Computed values

[RPBE//rev-vdW-DF2] adsorbed CH3CH2O on a molybdenum (110) surface already covered with 1.7 ethylbenzene molecules per square nanometer, 1.75 nm² cell, PhEt: ethylbenzene (remark: the same calculation in rev-vdW-DF2 missed its lab check on clean surfaces; the search may have missed a lower arrangement of the layer; the clean surface's cell may differ in width): shift in adsorption energy vs. the clean surface (positive if weaker) = 0.36 eV
[r2SCAN+rVV10] α-cristobalite SiO2(101) slab bearing 4.9 NH2 per square nanometer of surface, band of the Si-N stretch of NH bonded to Hf and Si (mixed with the motion of the slab's own bonds; one mode per cell) at the reacting site after the step N-H* + HfCl4 → N-HfCl3* + HCl, 1.6 nm² surface cell (remark: not checked against measurements; one of several forms of this termination; the product may have lower forms): IR intensity per cell with the field normal to the surface = 200 km/mol
[r²SCAN] 2H-tungsten diselenide, Se-site P complexed with W-site Mo, 2H polytype, at the measured lattice, charge 0, Cs symmetry, atom: the defect's P, with 2 W and 1 Mo as neighbours: on-site force constant along the stiffest axis (all other atoms fixed) = 13.3 eV/Å², middle eigenvalue of the on-site force-constant matrix with all other atoms held fixed = 12.9 eV/Å², on-site IFC (softest axis, other atoms fixed) = 12.3 eV/Å²
[PBEsol ΔSCF on r2SCAN geometries] gallium antimonide (GaSb), Ga vacancy defect, charge -3, atom: Ga with 4 Sb at 2.63 to 2.68 Å, 4.2 Å from the defect (remark: such values missed their lab check, which had only other elements; one k-point can split like atoms by about 0.3 eV): Ga 2p core-level shift relative to the perfect crystal = -0.63 eV
[HSE06] germanium (Ge), substitutional Cu, at the measured lattice, charge -2, spin 1/2, about Cs symmetry, nucleus: Cu with 4 Ge at 2.30 to 2.35 Å, part of the defect, 2.35 Å from the atom with the most spin (remark: transition-metal guests' couplings missed their lab check; probably depends on the cell's size; sensitive to the k-mesh; much of the isotropic part may be the PAW potential's error; rough, as it's sensitive to the k-mesh; the orbital term is left out, and may be large): ⁶³Cu principal hyperfine coupling constant (smallest in magnitude) = -65.1 MHz, intermediate-magnitude principal value of the ⁶³Cu hyperfine tensor = 67.0 MHz, largest-magnitude principal value of the ⁶³Cu hyperfine tensor = -119 MHz, A_iso^core(⁶³Cu) = -20.7 MHz
[HSE06 ΔSCF] GeO2 on Ge(001), O atom (bonded to 2 Ge at 1.74 to 1.77 Å with an angle of 129°; 4.2 Å from the defect's centre; at the interface) at a Ge dangling bond (backed by three Ge) (charge -1; 1.1 Å into the Ge from the interface) in a stack (remark: atoms' shifts narrowly missed their lab check; one small model of the interface): core-level shift (CLS) of O 1s from its mean binding energy inside the pristine (defect-free) amorphous GeO2 = -1.01 eV
[r²SCAN] N interstitial near the SiO2/Si3N4 interface, depth of 1.7 Å in amorphous SiO2 from interface 1, 3 Si neighbor(s) in charge state +1, 2 Si neighbor(s) in charge state -3 (remark: one site in one model; a metastable level in HSE06; includes a wider rearrangement of the stack; the defect moves or rebonds away from this site; not converged with the cell's size; its depth differs with its charge; the same calculation in HSE06 missed its lab check): ε(-1/-2) − E_VBM, a-Si3N4 = 1.70 eV, ε(-2/-3) − E_VBM, a-Si3N4 = 0.49 eV
[HSE06 on r2SCAN geometries] non-crystalline In–Ga–Zn oxide with [In]:[Ga]:[Zn] = 10:1:1, In atom (bonded to 5 O at 2.03 to 2.42 Å), quenched sample no. 6, free of defects (remark: such values missed their lab check, which had only other elements; a learned potential made the glass): ¹¹⁵In quadrupole coupling C_Q (eQV_zz/h) = -349 MHz
[RPBE//r2SCAN+rVV10] GaN(0001) with 0.75 ML F (relative to top-layer Ga), etch step *GaF + *N + HF(g) + H2O(g) → *GaF-F + *N-H + H2O(g), where F is shared with Ga (HF splitting its H-F bond over GaF and N, with H2O as the proton's relay), starting geometry around one N atom: N-Ga bonds of 1.95, 1.97, 1.98 and 1.99 Å, in a cell of 1.05 nm² (remark: not checked against measurements; other bonds change too; the polar slab has an unscreened field; the product isn't quite the equation's): energy of the adsorbed products relative to the separated reactants, before desorption = -0.53 eV
[r²SCAN] low-density amorphous InGaZnO4 (4.75 g/cm³), Zn atom (neighbours O at 1.93, 1.93 and 2.00 Å; H at 1.75 Å; nearest metal Ga at 2.85 Å; 1.75 Å from the defect) at an O vacancy holding one H (charge 0; as H on metal; the missing O was bonded to 3 In; nearest metals In at 1.8 Å, In at 2.0 Å, In at 2.2 Å, Zn at 3.1 Å and Zn at 3.3 Å) (remark: a learned potential made the glass; it may ionize in a larger cell; this form is never the stable one in HSE06): s-channel spin population in the atom's projector augmented-wave sphere = 0.013 electrons, p-orbital spin population in the atom's PAW sphere = 0.020 electrons, d spin density integrated over the atom's PAW sphere = 0.008 electrons
[r²SCAN] a Si vacancy near the interface of SiO2 on 4H-SiC(1-100), 1.0 Å into the 4H-SiC from interface 1, at a site bonded to 3 C + 1 O (remark: one site in one model; the defect moves or rebonds away from this site; includes a wider rearrangement of the stack; its rebonding leaves an atom further out short of a bond; not converged with the cell's size; the same calculation in HSE06 missed its lab check): effective electron correlation energy, U_eff, of the defect in charge state -1 = 1.57 eV, effective electron correlation energy, U_eff, of the defect in charge state -2 = -0.17 eV
[transition-state theory on RPBE//r2SCAN+rVV10] hydroxylated α-Al2O3(0001), with 15.3 bridging OH per nm², reaction O-SiH2(NHtBu)* + H2O → O-SiH2(OH)* + tBuNH2 (co-reactant's ligand exchange; following O-H* + SiH2(NHtBu)2 → O-SiH2(NHtBu)* + tBuNH2; the grafted Si is bonded to one O of the surface), cell area 1.37 nm² (remark: r2SCAN+rVV10 missed its lab check on barriers): log10 of the barrier-crossing rate in s⁻¹ per vacant site from the gas phase at 100 °C and 1 Torr = -11.8, log10 of the barrier-crossing rate in s⁻¹ per vacant site from the gas phase at 200 °C and 1 Torr = -9.0, log10 of the barrier-crossing rate in s⁻¹ per vacant site from the gas phase at 300 °C and 1 Torr = -7.1, log10 of the barrier-crossing rate in s⁻¹ per vacant site from the gas phase at 400 °C and 1 Torr = -5.8, log10 surface reaction rate constant (s⁻¹, from the adsorbed state, 100 °C) = -4.3, log10 surface reaction rate constant (s⁻¹, from the adsorbed state, 200 °C) = -0.9
[(RPA+rSE)@PBEsol//r2SCAN+rVV10] HCl-covered Si(111):H (one H atop each top-layer Si atom, 2.6 adsorbed HCl per nm²), reaction HCl(g) → HCl(surface, split or whole), 1.15 nm² supercell (remark: r2SCAN+rVV10 missed its lab check on metals; a rebuilt layer, which a real surface needn't reach): average reaction energy from zero to this coverage = -0.69 eV
[HSE06 ΔSCF on r2SCAN+rVV10 geometries] bare GaAs (110) substrate, C atom (bonded to H and 2 C; one of 2 alike) of intact adsorbed MgCp2, 0.74 nm⁻² coverage (remark: its lab check passed, but had no case like this; partly dissociated, with a bond stretched by over 18%): C 1s BE (vs. E_vac of the adsorbate-free surface, one-point calibration to experiment) = 288.85 eV
[r²SCAN] amorphous indium gallium oxide with an atomic In:Ga ratio of 1:2, O atom (bonded to 1 In and 2 Ga at 1.82 to 2.30 Å), quenched sample no. 3, free of defects (remark: such values missed their lab check; a learned potential made the glass): NQCC C_Q for ¹⁷O = 2.51 MHz, electric-field-gradient (EFG) asymmetry η = 0.77
[HSE06] Ge dangling-bond centre with two Ge and one Si neighbours near the interface of SiO2 and relaxed Si0.25Ge0.75(001), 0.5 Å into the Si0.25Ge0.75 from interface 2, total charge -1, reaction: Ge-H + H in a bond of the channel → bare Ge + H2 (remark: one path at one site in one model; the bonds that change differ from those named; the products have a lower arrangement; this method missed its lab check): energy of the final state relative to the neutral dangling bond alone, H2 in the gas and an electron at the conduction edge of Si0.25Ge0.75 = -0.01 eV